{"compound": "a 5-atom Co cluster on Si(111), with one CH3 on each top Si atom", "system": "lowest form found, unreacted with the surface", "method": "r2SCAN+rVV10", "remark": "this method missed its lab check; may include a change of the surface itself; an atom lies within the surface; the lowest form lies wholly beneath the top layer; the reference is hcp Co, though this method puts fcc lower", "per-atom energy with the bulk metal as zero [eV]": 0.96}
{"compound": "supported Nb cluster (3 atoms) on clean TiO₂(110) in the rutile structure", "system": "putative global minimum, unreacted with the surface", "method": "PBEsol", "remark": "the same calculation in r2SCAN+rVV10 missed its lab check; rests on an intact structure that is metastable against reacting with the surface; depends on the slab's thickness", "per-atom energy with the bulk metal as zero [eV]": 1.72}